Relaxed structures from a DFT study of Si on As's site at the perfect screw dislocation in GaAs (F-43m)

They can include metastable forms and reference structures, such as a clean host or a free molecule. Learned potentials proposed many of the starting structures, and made any amorphous part.

The defect in the dipole's cell (As287Ga288Si, charge -1), relaxed in r2SCAN:
576
Lattice="21.2493 -19.6576 2.0034 20.655 19.6576 -2.0062 0 0 16.0337" pbc="T T T"
Ga 30.107 10.232 -0.971
As 27.776 9.466 -0.755
Ga 13.841 6.888 -0.673
As 13.846 9.34 -0.74
As 25.468 6.18 -0.562
Ga 16.158 10.178 -0.593
Ga 23.126 10.26 -0.567
As 16.156 12.632 -0.557
Ga 25.43 13.559 -0.593
As 18.513 6.123 -0.503
Ga 20.824 6.963 -0.486
As 20.812 9.419 -0.528
As 23.115 12.718 -0.506
Ga 18.463 13.475 -0.47
Ga 18.543 3.67 -0.36
As 18.441 15.928 -0.323
Ga 20.738 16.784 -0.294
Ga 40.731 0.4 0.028
As 20.665 19.233 -0.029
Ga 5.789 0.485 0.111
Ga 30.017 0.529 0.295
As 25.702 -3.655 0.382
Ga 14.122 -2.954 0.381
As 5.688 2.925 0.384
Ga 35.969 3.598 0.431
Ga 28.02 -2.809 0.458
As 33.665 2.72 0.601
Ga 8.003 3.7 0.619
As 11.852 -3.881 0.692
As 8.009 6.165 0.732
As 30.405 -6.94 0.834
Ga 11.81 -6.298 0.773
Ga 31.287 6.951 0.905
As 10.336 9.405 0.983
As 31.29 9.412 0.983
As 9.459 -6.969 1.119
Ga 10.33 6.945 1.062
Ga 32.714 -6.136 1.2
As 28.942 6.25 1.216
Ga 12.668 10.179 1.213
As 32.696 -3.655 1.289
As 12.728 2.785 1.33
Ga 28.96 3.824 1.289
Ga 26.617 10.28 1.292
As 15.02 6.089 1.377
Ga 24.306 6.996 1.449
As 17.327 9.377 1.429
As 24.297 9.453 1.421
As 26.616 12.742 1.363
Ga 14.981 13.452 1.432
Ga 7.04 -2.766 1.527
Ga 15.032 3.633 1.522
As 21.993 6.154 1.526
Ga 17.335 6.921 1.478
Ga 19.639 10.216 1.478
As 19.627 12.671 1.528
Ga 21.935 13.514 1.523
As 4.74 -3.638 1.584
Ga 35.028 -2.923 1.584
As 26.667 2.904 1.578
As 10.711 -0.567 1.659
As 19.713 2.85 1.682
Ga 22.017 3.698 1.667
As 21.901 15.967 1.681
As 34.876 -0.478 1.892
Ga 12.945 0.37 1.917
Ga 26.616 0.433 1.899
As 17.503 -0.453 2.023
As 24.344 -0.396 1.983
Ga 2.284 0.44 2.005
Ga 19.797 0.402 1.969
Ga 37.204 0.369 2.002
As 6.958 -0.33 2.095
As 20.006 -16.807 2.293
Ga 22.307 -15.952 2.308
As 22.198 -3.691 2.285
Ga 17.57 -2.904 2.273
Ga 24.502 -2.837 2.322
As 22.283 -13.498 2.444
As 19.921 -6.989 2.441
Ga 22.232 -6.144 2.443
As 15.268 -3.752 2.402
As 37.164 2.812 2.388
Ga 4.533 3.733 2.406
Ga 17.62 -12.748 2.492
Ga 24.594 -12.659 2.517
As 17.617 -10.288 2.543
As 24.593 -10.201 2.545
Ga 19.93 -9.445 2.491
Ga 15.278 -6.206 2.538
As 15.305 -13.59 2.592
As 26.912 -6.901 2.603
As 29.27 -3.622 2.606
Ga 10.611 -2.913 2.612
Ga 26.907 -9.355 2.677
As 9.176 3.015 2.721
Ga 32.475 3.629 2.738
Ga 12.964 -9.478 2.76
As 12.968 -7.027 2.774
Ga 29.245 -6.089 2.781
As 32.474 6.098 2.837
Ga 30.038 0.599 2.886
Ga 30.111 10.247 3.04
Ga 9.076 0.611 3.066
As 11.524 6.11 3.136
As 33.919 -7.029 3.202
Ga 8.289 -6.099 3.188
Ga 11.525 3.644 3.229
As 30.128 3.005 3.253
Ga 13.843 6.92 3.337
Ga 27.783 7.008 3.274
As 13.832 9.38 3.27
As 27.783 9.466 3.269
As 8.314 -3.628 3.361
Ga 31.571 -2.907 3.36
As 25.469 6.185 3.448
Ga 16.153 10.191 3.414
Ga 23.123 10.252 3.442
Ga 25.426 13.55 3.408
As 18.506 6.111 3.505
Ga 20.818 6.956 3.52
As 20.809 9.412 3.48
As 16.144 12.646 3.451
As 23.114 12.708 3.5
Ga 18.455 13.484 3.539
As 36.219 -3.753 3.57
Ga 3.544 -2.832 3.648
As 16.219 2.809 3.586
Ga 25.495 3.728 3.567
Ga 38.519 -2.906 3.697
As 23.188 2.887 3.689
Ga 18.531 3.656 3.65
As 18.425 15.938 3.688
Ga 20.725 16.79 3.718
As 38.45 -0.454 3.944
As 27.917 -0.331 3.883
As 3.389 -0.393 3.991
As 20.961 -0.424 3.997
Ga 16.264 0.371 3.966
Ga 23.241 0.437 3.969
Ga 40.742 0.4 4
As 20.637 19.239 3.992
As 13.936 -0.482 4.068
Ga 5.654 0.442 4.075
Ga 33.892 0.36 4.052
As 23.48 -16.769 4.288
Ga 18.819 -16.003 4.329
As 18.737 -3.727 4.291
Ga 21.038 -2.873 4.261
As 31.658 -0.568 4.323
Ga 18.76 -6.181 4.439
As 25.695 -3.637 4.389
Ga 14.077 -2.927 4.388
Ga 28.001 -2.766 4.448
As 5.709 2.91 4.394
As 18.797 -13.545 4.475
As 25.761 -13.471 4.527
Ga 21.109 -12.698 4.457
As 21.103 -10.241 4.497
Ga 23.418 -9.398 4.533
As 16.451 -7.023 4.528
As 23.411 -6.941 4.473
Ga 35.976 3.626 4.458
Ga 14.141 -12.767 4.642
Ga 16.454 -9.478 4.564
Ga 25.728 -6.095 4.562
As 33.674 2.779 4.645
Ga 28.075 -12.65 4.698
As 14.144 -10.313 4.713
As 28.076 -10.198 4.704
As 11.743 -3.662 4.678
Ga 7.997 3.836 4.679
Ga 11.758 -6.147 4.774
As 7.988 6.258 4.756
Ga 30.403 -9.416 4.935
As 30.412 -6.964 4.851
Ga 31.282 6.934 4.908
As 10.339 9.415 4.993
As 31.287 9.398 4.985
As 9.45 -6.945 5.137
Ga 10.334 6.959 5.069
Ga 32.765 -6.291 5.203
As 28.96 6.162 5.237
As 32.802 -3.877 5.287
Ga 12.666 10.189 5.255
Ga 26.604 10.291 5.297
As 12.721 2.736 5.369
Ga 28.963 3.693 5.353
As 15.014 6.073 5.38
As 17.325 9.374 5.431
As 24.293 9.449 5.431
As 26.6 12.743 5.375
Ga 7.061 -2.808 5.501
Ga 15.03 3.609 5.537
As 21.987 6.155 5.534
Ga 17.33 6.916 5.485
Ga 24.3 6.991 5.459
Ga 19.639 10.216 5.483
As 19.63 12.673 5.531
Ga 14.979 13.448 5.454
Ga 21.941 13.519 5.528
As 4.747 -3.654 5.584
Ga 35.073 -2.956 5.593
As 26.644 2.919 5.589
Ga 9.041 0.558 5.673
As 19.711 2.849 5.686
Ga 22.016 3.701 5.67
As 21.912 15.975 5.681
As 35.133 -0.507 5.933
Ga 19.78 0.399 5.945
Ga 26.752 0.475 5.87
As 17.497 -0.462 5.97
As 6.833 -0.387 6.025
As 24.44 -0.38 5.986
Ga 2.275 0.439 6.048
Ga 37.374 0.371 6.018
Ga 12.851 0.33 6.132
As 20.004 -16.81 6.296
Ga 22.305 -15.961 6.31
As 22.209 -3.682 6.3
Ga 17.56 -2.91 6.267
Ga 24.514 -2.823 6.34
As 15.261 -3.761 6.383
As 37.19 2.807 6.391
Ga 4.528 3.731 6.388
As 22.284 -13.505 6.45
Ga 17.625 -12.737 6.504
Ga 24.595 -12.661 6.525
Ga 19.934 -9.439 6.503
As 19.926 -6.982 6.454
Ga 15.275 -6.216 6.533
Ga 22.238 -6.137 6.455
As 15.312 -13.571 6.613
As 17.621 -10.279 6.556
As 24.588 -10.208 6.553
As 26.901 -6.926 6.606
As 29.226 -3.647 6.59
Ga 12.959 -9.485 6.734
Ga 26.907 -9.382 6.68
As 12.958 -7.028 6.72
As 9.17 2.871 6.653
Ga 29.222 -6.102 6.781
Ga 10.609 -3.014 6.825
Ga 32.426 3.633 6.793
As 31.637 -0.582 6.926
As 32.457 6.102 6.853
Ga 30.106 10.233 7.045
As 10.696 -0.588 7.082
As 11.508 6.104 7.139
Ga 8.267 -6.106 7.209
Ga 31.569 -3.009 7.182
Ga 11.48 3.642 7.205
Ga 27.773 7.023 7.247
As 33.911 -7.02 7.275
As 30.119 2.859 7.334
Ga 13.841 6.891 7.342
As 13.844 9.343 7.274
As 27.775 9.47 7.26
As 8.271 -3.649 7.402
Ga 16.157 10.18 7.423
Ga 23.126 10.261 7.45
Ga 25.43 13.559 7.424
As 18.513 6.123 7.514
As 25.467 6.18 7.453
Ga 20.824 6.964 7.531
As 20.812 9.42 7.489
As 16.154 12.633 7.459
As 23.115 12.718 7.511
Ga 18.461 13.476 7.545
As 36.212 -3.76 7.61
Ga 3.56 -2.824 7.649
As 16.243 2.816 7.601
Ga 25.487 3.723 7.602
Ga 38.509 -2.909 7.721
As 23.177 2.886 7.694
Ga 18.543 3.67 7.657
As 18.439 15.929 7.693
Ga 20.737 16.784 7.721
Ga 33.8 0.315 7.869
Ga 23.229 0.434 7.94
As 38.453 -0.462 8.017
As 3.486 -0.38 8.003
As 20.931 -0.42 7.989
As 27.795 -0.392 7.97
Ga 16.428 0.38 7.97
Ga 40.73 0.399 8.039
As 20.663 19.233 7.985
As 14.187 -0.504 8.056
Ga 5.788 0.485 8.128
As 23.472 -16.768 8.299
Ga 18.831 -15.993 8.339
As 18.721 -3.721 8.296
Ga 21.024 -2.869 8.264
Ga 18.75 -6.177 8.446
As 25.698 -3.656 8.399
Ga 14.122 -2.954 8.397
Ga 30 0.556 8.387
As 5.687 2.925 8.401
As 18.805 -13.54 8.482
As 25.763 -13.471 8.538
Ga 21.114 -12.698 8.463
As 21.105 -10.243 8.505
Ga 23.418 -9.402 8.542
As 16.438 -7.016 8.537
As 23.409 -6.948 8.482
Ga 28.017 -2.815 8.499
Ga 35.97 3.6 8.454
Ga 16.444 -9.474 8.574
Ga 25.724 -6.108 8.57
As 33.666 2.728 8.63
Ga 8.003 3.7 8.636
Ga 14.127 -12.752 8.657
Ga 28.07 -12.628 8.742
As 14.123 -10.286 8.722
As 28.076 -10.18 8.73
As 11.853 -3.881 8.709
As 8.009 6.165 8.749
Ga 11.81 -6.297 8.789
Ga 30.409 -9.404 8.947
As 30.403 -6.944 8.855
Ga 31.287 6.952 8.924
As 10.336 9.404 9
As 31.291 9.413 9
As 9.459 -6.968 9.136
Ga 10.329 6.945 9.079
Ga 32.71 -6.133 9.223
As 28.939 6.259 9.228
Ga 12.667 10.179 9.229
As 32.682 -3.66 9.337
As 12.728 2.786 9.347
Ga 28.952 3.836 9.303
Ga 26.617 10.281 9.309
As 15.019 6.091 9.393
As 17.325 9.378 9.445
As 24.297 9.454 9.438
As 26.616 12.743 9.381
Ga 14.979 13.454 9.448
Ga 7.04 -2.765 9.544
Ga 15.032 3.634 9.538
As 21.993 6.154 9.543
Ga 17.334 6.923 9.494
Ga 24.306 6.996 9.466
Ga 19.638 10.218 9.494
As 19.625 12.672 9.545
Ga 21.934 13.515 9.54
As 4.739 -3.638 9.602
Ga 35.018 -2.922 9.601
As 26.664 2.903 9.594
As 10.712 -0.566 9.676
As 19.713 2.85 9.698
Ga 22.017 3.697 9.684
As 21.899 15.968 9.698
As 34.896 -0.483 9.929
Ga 12.946 0.371 9.934
Ga 26.612 0.43 9.917
As 17.503 -0.453 10.04
As 24.339 -0.398 9.995
Ga 2.282 0.439 10.02
Ga 19.798 0.402 9.986
Ga 37.21 0.367 10.019
As 6.957 -0.33 10.112
As 20.004 -16.808 10.31
Ga 22.305 -15.954 10.324
As 22.195 -3.693 10.301
Ga 17.57 -2.904 10.29
Ga 24.498 -2.838 10.338
As 15.269 -3.752 10.419
As 37.164 2.81 10.408
Ga 4.532 3.733 10.423
As 22.281 -13.5 10.461
Ga 17.619 -12.748 10.51
Ga 24.592 -12.661 10.533
Ga 19.93 -9.446 10.508
As 19.92 -6.99 10.457
Ga 22.23 -6.145 10.46
As 15.305 -13.589 10.61
As 17.617 -10.288 10.56
As 24.59 -10.205 10.562
As 26.908 -6.907 10.619
Ga 15.279 -6.206 10.555
As 29.275 -3.628 10.615
Ga 10.611 -2.913 10.629
Ga 26.903 -9.358 10.694
As 9.175 3.015 10.738
Ga 12.965 -9.477 10.777
As 12.968 -7.027 10.79
Ga 29.235 -6.083 10.795
Ga 32.47 3.63 10.78
As 32.476 6.101 10.855
Ga 30.097 0.595 10.988
Ga 9.075 0.611 11.083
Ga 30.112 10.248 11.057
As 33.919 -7.031 11.221
Ga 8.289 -6.099 11.205
Ga 11.524 3.644 11.246
As 11.523 6.111 11.153
As 30.116 3.016 11.258
Ga 27.784 7.009 11.292
As 13.832 9.379 11.287
As 27.783 9.466 11.287
As 8.314 -3.628 11.378
Ga 31.565 -2.806 11.39
Ga 13.843 6.92 11.354
Ga 16.153 10.192 11.431
Ga 25.426 13.55 11.425
As 18.506 6.112 11.522
As 25.469 6.186 11.464
Ga 20.819 6.956 11.537
As 20.809 9.412 11.496
Ga 23.123 10.253 11.459
As 16.143 12.647 11.467
As 23.113 12.709 11.517
As 36.218 -3.753 11.586
As 16.219 2.81 11.602
Ga 25.495 3.729 11.582
Ga 18.454 13.485 11.556
Ga 38.515 -2.906 11.714
Ga 3.542 -2.832 11.665
As 23.188 2.887 11.706
Ga 18.532 3.656 11.667
As 18.424 15.94 11.705
Ga 20.724 16.791 11.736
As 27.916 -0.321 11.892
As 38.455 -0.454 11.963
As 3.386 -0.393 12.008
As 20.961 -0.424 12.014
Ga 16.265 0.371 11.983
Ga 23.241 0.436 11.984
Ga 40.744 0.4 12.017
As 20.636 19.24 12.011
As 13.936 -0.482 12.085
Ga 33.834 0.322 12.078
Ga 5.653 0.442 12.092
As 23.479 -16.77 12.304
Ga 18.817 -16.003 12.346
As 18.737 -3.727 12.308
Ga 21.037 -2.873 12.278
Si 31.662 -0.562 12.34
As 25.693 -3.637 12.402
Ga 14.078 -2.926 12.405
Ga 27.998 -2.758 12.442
As 5.709 2.91 12.411
As 18.798 -13.544 12.492
As 25.76 -13.472 12.544
Ga 21.109 -12.699 12.474
As 21.103 -10.241 12.514
Ga 23.417 -9.399 12.549
As 16.452 -7.022 12.545
As 23.41 -6.942 12.489
Ga 18.76 -6.181 12.456
Ga 35.973 3.63 12.478
Ga 16.455 -9.477 12.582
Ga 25.726 -6.095 12.577
Ga 14.142 -12.765 12.662
Ga 28.074 -12.649 12.715
As 14.144 -10.311 12.73
As 28.076 -10.198 12.72
As 11.744 -3.661 12.695
As 33.684 2.77 12.669
Ga 7.996 3.837 12.696
Ga 11.758 -6.147 12.79
As 7.987 6.258 12.773
As 30.415 -6.961 12.864
Ga 31.283 6.936 12.924
Ga 30.402 -9.412 12.951
As 10.34 9.416 13.01
As 31.287 9.4 13.002
Ga 10.334 6.96 13.086
As 9.45 -6.945 13.153
Ga 32.77 -6.288 13.225
As 32.808 -3.884 13.285
As 28.962 6.161 13.255
Ga 12.668 10.184 13.276
Ga 26.605 10.289 13.315
As 12.721 2.736 13.386
Ga 28.965 3.69 13.365
As 15.014 6.073 13.397
As 17.324 9.375 13.448
As 24.293 9.448 13.448
As 26.6 12.742 13.392
Ga 7.06 -2.808 13.518
Ga 17.33 6.916 13.502
Ga 24.301 6.99 13.476
Ga 19.639 10.216 13.5
As 19.63 12.673 13.548
Ga 14.981 13.449 13.474
Ga 21.941 13.519 13.545
As 4.746 -3.654 13.601
Ga 35.066 -2.954 13.611
As 26.645 2.921 13.605
Ga 15.03 3.609 13.554
As 21.988 6.155 13.551
Ga 9.04 0.558 13.689
As 19.712 2.85 13.703
Ga 22.017 3.701 13.686
As 21.912 15.975 13.698
As 35.148 -0.505 13.939
Ga 26.746 0.475 13.871
As 17.498 -0.461 13.987
As 6.832 -0.387 14.042
As 24.437 -0.38 14.005
Ga 19.781 0.4 13.963
Ga 37.378 0.37 14.039
Ga 12.851 0.33 14.148
Ga 2.274 0.44 14.067
As 20.005 -16.809 14.313
Ga 22.305 -15.96 14.327
As 22.21 -3.682 14.318
Ga 17.561 -2.909 14.284
As 15.261 -3.761 14.4
Ga 24.515 -2.824 14.353
As 37.193 2.808 14.407
Ga 4.528 3.732 14.405
As 22.285 -13.504 14.467
Ga 17.626 -12.734 14.521
Ga 24.595 -12.661 14.542
Ga 19.935 -9.437 14.52
As 19.927 -6.981 14.471
Ga 22.239 -6.137 14.472
As 15.316 -13.567 14.631
As 17.623 -10.276 14.574
As 24.589 -10.207 14.569
As 26.903 -6.924 14.62
Ga 15.276 -6.215 14.55
As 29.233 -3.643 14.591
Ga 26.908 -9.38 14.695
As 12.958 -7.027 14.737
As 9.17 2.871 14.669
Ga 12.959 -9.483 14.751
Ga 29.224 -6.097 14.79
Ga 10.609 -3.014 14.842
As 31.631 -0.572 14.843
Ga 32.44 3.634 14.79
As 32.459 6.103 14.869
As 10.696 -0.588 15.099
Ga 8.268 -6.106 15.226
Ga 31.578 -2.987 15.165
Ga 11.48 3.642 15.221
As 11.508 6.103 15.156
As 33.917 -7.027 15.293
As 30.128 2.861 15.35
Ga 27.776 7.017 15.267
As 8.271 -3.649 15.419
As 36.215 -3.759 15.624
As 16.243 2.816 15.618
Ga 25.489 3.723 15.617
Ga 38.51 -2.909 15.74
Ga 3.559 -2.824 15.666
As 23.179 2.887 15.712
Ga 33.775 0.302 15.845
As 38.455 -0.462 16.039
As 3.486 -0.38 16.02
As 20.933 -0.42 16.008
As 27.79 -0.388 15.979
Ga 16.428 0.38 15.987
Ga 23.231 0.435 15.959
As 14.187 -0.504 16.073
As 23.472 -16.767 16.316
As 18.722 -3.72 16.314
Ga 21.025 -2.869 16.281
Ga 18.832 -15.991 16.356
As 18.807 -13.538 16.499
Ga 21.115 -12.696 16.48
As 21.107 -10.241 16.522
As 23.411 -6.946 16.499
Ga 18.751 -6.176 16.464
As 25.763 -13.47 16.555
Ga 16.445 -9.473 16.591
Ga 23.42 -9.4 16.559
As 16.439 -7.015 16.555
Ga 25.728 -6.107 16.585
Ga 14.128 -12.75 16.672
As 14.123 -10.285 16.739
As 28.077 -10.178 16.746
Ga 28.071 -12.627 16.759
Ga 30.411 -9.403 16.963
